Calculations on cristobalite silica (P4$_{1}$2$_{1}$2, No. 92) with MACE-MPA-0 (machine-learned potential) yield an energy relative to the P43212 structure of 0.00 meV/atom.